Cr3CoLi4O8 (P2/m, No. 10) | r²SCAN+U | average Bader volume per Li atom 2.9 Å3 | average Bader volume per Co atom 7.2 Å3 | average Bader volume per Cr atom 7.4 Å3 | average Bader volume per O atom 11.9 Å3
Y2RuPt3Al4 (P-4m2) | r2SCAN | average Bader volume per Y atom 15.5 Å3 | average Bader volume per Ru atom 24.7 Å3 | average Bader volume per Pt atom 32.9 Å3 | average Bader volume per Al atom 6.8 Å3
LaMg5Ru2 (P42/ncm) | r2SCAN | average Bader volume per La atom 24.5 Å3 | average Bader volume per Mg atom 9.3 Å3 | average Bader volume per Ru atom 48.8 Å3
AuFeCl5 (P-1, No. 2) | r²SCAN+U+rVV10 | average Bader volume per Fe atom 11.3 Å3 | average Bader volume per Au atom 22.6 Å3 | average Bader volume per Cl atom 29.8 Å3
Ga2Ir4Sr3 (C2/m, No. 12) | r2SCAN | average Bader volume per Sr atom 19.7 Å3 | average Bader volume per Ir atom 27.1 Å3 | average Bader volume per Ga atom 18.4 Å3
Pt3PdY2Ge4 (P-4m2, No. 115) | r2SCAN | average Bader volume per Y atom 15.8 Å3 | average Bader volume per Pd atom 19.1 Å3 | average Bader volume per Pt atom 23.6 Å3 | average Bader volume per Ge atom 15.6 Å3
Sn5K2Cl12 (C2/m, No. 12) | r²SCAN+rVV10 | average Bader volume per K atom 19.7 Å3 | average Bader volume per Sn atom 25.5 Å3 | average Bader volume per Cl atom 31.5 Å3
RbCuPS4 (I4/mcm) | r²SCAN+rVV10 | average Bader volume per Rb atom 27.4 Å3 | average Bader volume per Cu atom 16.4 Å3 | average Bader volume per P atom 10.4 Å3 | average Bader volume per S atom 32.2 Å3
La3Rh9B2As (P-3m1) | r2SCAN | average Bader volume per La atom 19.2 Å3 | average Bader volume per Rh atom 18.3 Å3 | average Bader volume per B atom 6.7 Å3 | average Bader volume per As atom 14.5 Å3
SnAg3Ba2 (Fmmm, No. 69) | r2SCAN | average Bader volume per Ba atom 29.6 Å3 | average Bader volume per Ag atom 30.5 Å3 | average Bader volume per Sn atom 38.4 Å3
Fe3S4 (iron(II,III) sulfide) (P-1, No. 2) | r2SCAN | average Bader volume per Fe atom 10.0 Å3 | average Bader volume per S atom 24.1 Å3
BiIrSb (P2_1/c, No. 14) | r2SCAN | average Bader volume per Ir atom 22.1 Å3 | average Bader volume per Bi atom 25.6 Å3 | average Bader volume per Sb atom 23.5 Å3
Sn2LiSeS3 (R-3m, No. 166) | r2SCAN | average Bader volume per Li atom 3.8 Å3 | average Bader volume per Sn atom 16.8 Å3 | average Bader volume per Se atom 35.1 Å3 | average Bader volume per S atom 30.4 Å3
C18H14BrN3O2S (P-1, No. 2) | r²SCAN+rVV10 | average Bader volume per C atom 10.1 Å3 | average Bader volume per H atom 6.4 Å3 | average Bader volume per O atom 14.8 Å3 | average Bader volume per N atom 13.9 Å3 | average Bader volume per S atom 23.4 Å3 | average Bader volume per Br atom 40.3 Å3
Cs2YbFeC6N6 (Fm-3m, No. 225) | r2SCAN | average Bader volume per Cs atom 42.9 Å3 | average Bader volume per Yb atom 14.4 Å3 | average Bader volume per Fe atom 7.8 Å3 | average Bader volume per C atom 10.7 Å3 | average Bader volume per N atom 23.2 Å3
Na2ScNpS4 (P2/m) | r2SCAN | average Bader volume per Na atom 9.3 Å3 | average Bader volume per Sc atom 10.6 Å3 | average Bader volume per Np atom 20.3 Å3 | average Bader volume per S atom 31.8 Å3